First-principles data

compound	symmetry	case	functional	result	experimental value
CuInO3	R3m	(01-15) surface	r²SCAN	γ_surf 0.92 J/m²	-
Al2TeS2	I41md	-	r²SCAN	average volume per atom 25.8 Å^3/atom	-
GdGa3	P63/mmc	(0001) surface	r²SCAN	γ_surf 1.18 J/m²	-
Bi25O38	P1	-	r²SCAN	bulk elastic modulus 41 GPa	-
Au8Ga	I4/mmm	-	r²SCAN	average volume per atom 17.4 Å^3/atom	-
Pd2Ag2Zn	I4/mmm	-	r²SCAN	net magnetic moment μ 0.00 μB per atom	-
beta-NaFeO2-type zinc germanium nitride	-	-	the study of doping limits (r2SCAN, against HSE06's band edges)	n-type Fermi-level limit below E_C -0.01 eV; p-type pinning energy relative to the VBM 1.24 eV; higher of the two doping limits, each measured into the gap from its band edge 1.24 eV	-
As3Te2Se	P-3m1	-	r2SCAN+D4	crystallographic density D_x 6.07 g/cm³; density of states at the Fermi level 0.042 per eV per atom	-
MnPdGe	P-62m	face: (1 1 0)	r2SCAN, with faces that a learned potential relaxed and DFT didn't	E_f (5 nm NP, from slabs relaxed by MLIP, not DFT) -0.234 eV atom⁻¹	-
SrBi2Te4	R-3m	-	HSE06+D3	enthalpy of formation -0.72 eV atom⁻¹	-
SrAl12	I4/mmm	(001) surface	r²SCAN	WF 3.98 eV	-
jervisite (NaScSi2O6)	-	-	HSE	enthalpy of formation -3.04 eV atom⁻¹	-
AgSn3Te4	R-3m	-	r2SCAN+rVV10	crystallographic density D_x 6.89 g/cm³; E_compound − E_competing phases 16 meV/atom; cohesive energy E_c 3.18 eV atom⁻¹; density of states at the Fermi level 0.48 per eV per atom	-
indium monosulfide	Pnnm	Ti at the In position (Ti_{In})	r2SCAN, against HSE06's band edges	position of the defect's donor level below E_CBM 1.01 eV; acceptor level above the VBM 1.83 eV; energy separation between the deepest defect level and the nearest band edge 1.01 eV	-
SiNCl	Pca21	H interstitial (H_{i})	the study of a defect in HSE06 (with r2SCAN+rVV10's lattice and size correction)	HSE06 acceptor ionisation energy of the defect, measured from the top of the valence band 3.78 eV; HSE06 energy separation between the deepest defect level and the nearest band edge 3.20 eV; H_i donor depth below the CBM, calculated with the HSE06 hybrid functional 3.20 eV; E_f(H_i⁺, E_F = E_VBM) from HSE06 referenced to H2(g) -1.24 eV	-
phenacite-type germanium nitride	-	-	HSE	enthalpy of formation -0.09 eV atom⁻¹	Ge3N4 (phase not stated): formation enthalpy -63 kJ/mol, or -0.0933 eV/atom